{"formula": "SrAg2SnSeS3", "sg": "P1, triclinic", "xc": "r²SCAN+rVV10", "E_f [eV atom⁻¹]": -0.85}
{"formula": "KBaSeBr", "sg": "P4/mmm", "xc": "r²SCAN+rVV10", "E_f [eV atom⁻¹]": -2.13}
{"formula": "Zr3CoIr2Ga2Al", "sg": "Amm2", "xc": "DFT-r2SCAN", "E_f [eV atom⁻¹]": -0.82}
{"formula": "Zr3Co7Cu2", "sg": "R-3m, rhombohedral", "xc": "DFT-r2SCAN", "E_f [eV atom⁻¹]": -0.16}
{"formula": "C7H12Cl6N6O6", "sg": "C2, monoclinic", "xc": "r²SCAN+rVV10", "E_f [eV atom⁻¹]": -0.58}
{"formula": "CrFeIr2", "sg": "Pmmm, orthorhombic", "xc": "DFT-r2SCAN", "E_f [eV atom⁻¹]": -0.23}
{"formula": "LiTlCaF6", "sg": "P42nm, tetragonal", "xc": "DFT-r2SCAN", "E_f [eV atom⁻¹]": -2.97}
{"formula": "FeI2Br", "sg": "Imm2, orthorhombic", "xc": "r²SCAN+U+rVV10", "E_f [eV atom⁻¹]": -0.34}
{"formula": "CrSeS", "sg": "R3m, rhombohedral", "xc": "r²SCAN+rVV10", "E_f [eV atom⁻¹]": -0.70}
{"formula": "La2Pd3AuAs4", "sg": "P-4m2", "xc": "DFT-r2SCAN", "E_f [eV atom⁻¹]": -0.93}
{"formula": "Ag4Au5In", "sg": "P4/mmm", "xc": "DFT-r2SCAN", "E_f [eV atom⁻¹]": -0.07}
{"formula": "MgZn7", "sg": "Fm-3m, cubic", "xc": "DFT-r2SCAN", "E_f [eV atom⁻¹]": 0.03}